Simulation summary

* Ni3Al4 [Cm]: MACE-MPA-0 (machine-learned potential) lowest optical phonon at the zone centre (negative if imaginary) 104.5 cm⁻¹
* ZrSSe, 2D slab: r2SCAN meta-GGA mean electron mass 0.44 electron masses
* ZnMgO2 [P3m1], P3m1 order with 17% unlike pairs: optB88-vdW energy of formation -2.35 eV per atom
* CH [P-3m1]: r2SCAN+rVV10 theoretical smallest direct gap 3.892 eV
* GeSiO4 [C2]: DFT (PBE) volume 16.2 Å³ per atom
* WSSe, 2D slab, +1% biaxial strain in its plane: DFT (PBE) theoretical smallest direct gap 1.577 eV
* PtLa2Si6 [Amm2], -0.8% biaxial strain in the (001) plane: DFT (PBEsol) lattice constant a 4.058 Å, lattice constant b 3.953 Å, lattice constant c 22.17 Å, density 5.988 g/cm³, mean distance to the nearest neighbour 2.523 Å, shortest distance from La to its first shell of neighbours 3.055 Å
* Al5In2 [I4/mmm]: DFT (PBEsol) theoretical band gap 0.00 eV
* Sn4VS9Se [P3m1]: DFT-LDA (remark: doubtful: it includes the strain energy of another functional's geometry) energy of formation -0.55 eV per atom
* rocksalt indium(III) nitride [Fm-3m], +1.6% biaxial strain in the (001) plane: DFT (PBEsol) density 8.410 g/cm³, mean distance to the nearest neighbour 2.289 Å, shortest distance from In to its first shell of neighbours 2.289 Å, longest distance from In to its first shell of neighbours 2.357 Å, strain normal to the (001) plane -1.353 % [experiment: unstrained InN (hexagonal, P63mc): density 6.88 g/cm³ (298 K)]
* Sn3TiTe8 [R-3m]: SevenNet-0 (machine-learned potential) lowest optical phonon at the zone centre (negative if imaginary) 19.65 cm⁻¹
* titanium aluminide [P-6m2], +3% biaxial strain in the (0001) plane: DFT (PBE) (remark: without LO-TO splitting) top optical phonon 339 cm⁻¹
* BiCu4As [P4mm]: PBE+D3(BJ) density of states within about 0.2 eV of the Fermi level 0.329 states/eV per atom
* FeBi2ScO6 [R3], +0.75% uniaxial strain along [0001]: PET-OMat-S (machine-learned potential) (remark: not the ground state; without LO-TO splitting) top optical phonon 628 cm⁻¹
* Mo2W [P-3m1]: r2SCAN meta-GGA density of states within about 0.2 eV of the Fermi level 0.507 states/eV per atom, mean Fermi velocity 7.916 10⁵ m/s
* B1 magnesium selenide: r2SCAN meta-GGA shear modulus (Hill average) 46.96 GPa, Young's modulus (Hill average) 114.2 GPa, elastic constant C11 126.0 GPa, elastic constant C12 37.60 GPa, elastic constant C44 48.90 GPa
* CuH2AsO4 [Pna21], -1.5% uniaxial strain along [010], other dimensions held: DFT (PBE) mean distance to the nearest neighbour 1.375 Å, shortest distance from O to its first shell of neighbours 1.004 Å, longest distance from O to its first shell of neighbours 1.713 Å
* GaSBr [Pmmn]: DFT (PBE) (remark: doubtful: it includes the strain energy of another functional's geometry) energy of formation -0.72 eV per atom
* FeEu3O [Pm-3m], -1% biaxial strain in the (110) plane: PET-OMat-S (machine-learned potential) volume 25.4 Å³ per atom
* Pt3Se4Te2 [C2/m], at 0.5 GPa: DFT (PBE) volume 22.9 Å³ per atom
* Li2NiAlO4 [C2/m], +1.5% biaxial strain in the (001) plane: DFT (PBEsol) volume 8.3 Å³ per atom
* ZrHfLaKO6 [I-4]: r2SCAN meta-GGA energy of formation -3.58 eV per atom
* HAsTe3 [R-3], at 2 GPa: PBE+D3(BJ) change in volume -3.285 %
* ZnPb2I6 [P3m1], on the lattice of Pb2CdI6: PBE+D3(BJ) mean distance to the nearest neighbour 3.138 Å, mean distance from the Zn site to its 6 nearest neighbours 2.964 Å
* Cr4GaInC2 [P-6m2]: DFT (PBEsol) energy of formation -0.11 eV per atom
* CrCdLiF6 [P-31c]: PBE+U volume 12.6 Å³ per atom
* delta-dinickel silicide, -1.5% biaxial strain in the (001) plane: DFT (PBEsol) theoretical band gap 0.00 eV [experiment: unstrained Ni2Si (Pnma): band gap 0 eV (metallic, no gap)]
* Ag2YP2 [I4/mmm]: vdW-DF lowest optical phonon at the zone centre (negative if imaginary) 17.10 cm⁻¹
* SrBiSbO6 [P312], at 20 GPa: HSEsol theoretical band gap 3.53 eV
* calcium selenate [Cmcm], on the lattice of CaSO4: HSE06@PBE theoretical band gap 6.11 eV
* cubic perovskite lead metastannate: SevenNet-l3i5 (machine-learned potential) energy of formation -1.35 eV per atom
* PbSi5C2Ge4 [Cm]: rSCAN (remark: doubtful: it includes the strain energy of another functional's geometry) energy of formation 0.31 eV per atom